GGA-PBEsol gives Al2S3 (Cc) (on the lattice of Al2Se3) a reciprocal of the direction-averaged inverse hole effective mass of 1.875 mₑ.